Crystal  Symmetry  Case  Method  Remark  net magnetization [μB/atom]  experiment
PtMn  No. 123  +0.8% uniaxial strain along [001]  r2SCAN meta-GGA  -  0.00  -
ε-tetramanganese nitride  -  -  r2SCAN+SOC  -  2.82  saturation moment per atom 0.234 μB (ε, 77 K)
VTlF3  No. 221  -  PBEsol+U  -  0.00  -
MnInSn  No. 107  -  DFT-LDA  -  1.08  -
Fe2Co  No. 139  at 16 GPa  HSE06 hybrid DFT  -  2.54  -
MnAl  Pm-3m  +1% biaxial strain in the (111) plane  r2SCAN meta-GGA  -  1.67  -
MnTaGaC  No. 164  -  SCAN  -  0.60  -
FeTl3  No. 136  -  r2SCAN meta-GGA  -  0.66  -
AgFeSb  P4/nmm  -  r2SCAN meta-GGA  -  0.90  -
CeSH  No. 194  -  DFT-LDA  -  0.30  -
Pt4NiAu  No. 123  -  r2SCAN meta-GGA  -  0.35  -
CuCrSe2  R3m  at 10 GPa  DFT-LDA  -  0.73  -
FeTaF6  No. 225  -2% uniaxial strain along [001]  r2SCAN+rVV10  -  0.38  -
Ca3CoO6  C2/m  -  optB86b-vdW  -  0.30  -
Ir2Au  Fd-3m  -  HSE06 hybrid DFT  -  0.50  -
LiLa2RuO6  No. 12  -  BLYP  not the ground state  0.30  -